Simulation summary

r2SCAN + Landauer transport run on (31-44) boundary between twin-related grains of close-packed hexagonal Ti (remark: this method missed its lab check; its magnetic state is unsure) finished: RA_↑ = 4.65 fΩ m², spin-down areal resistance = 5.41 fΩ m²
LDA + Landauer transport run on Co in the Σ = 5 (310) symmetric tilt boundary of fcc Ir, tilt axis [001], substituted for Ir, areal solute concentration 1.07 atoms/nm² (remark: the same calculation in r2SCAN missed its lab check on pure metals' clean boundaries; the solute hardly binds there; the solute's site lies off the boundary plane; what a magnetic solute adds depends strongly on the functional; the functionals differ on the solute's moment; may not be converged) finished: RA_↑ = 1.55 fΩ m², spin-down areal resistance = 1.56 fΩ m²
LDA + Landauer transport run on Mn at the Σ3 (112)[1-10] symmetric tilt grain boundary in fcc Rh, substituting for Rh, 5.65 solute atoms per nm² (remark: the same calculation in r2SCAN missed its lab check on pure metals' clean boundaries; the solute hardly binds there; the solute's site lies off the boundary plane; what a magnetic solute adds depends strongly on the functional; may not be converged) finished: RA_↑ = 0.845 fΩ m², spin-down areal resistance = 1.32 fΩ m²
r2SCAN + Landauer transport run on Mn on the Si site at the (011) twin boundary in MnP-type NiSi, boundary loaded with 3.01 solute atoms per nm² (remark: this method missed its lab check on pure metals' clean boundaries; the solute hardly binds there; the solute's site lies off the boundary plane; the solute changed the boundary's structure; what a magnetic solute adds depends strongly on the functional; may not be converged) finished: RA_↑ = 4.85 fΩ m², spin-down areal resistance = 4.31 fΩ m²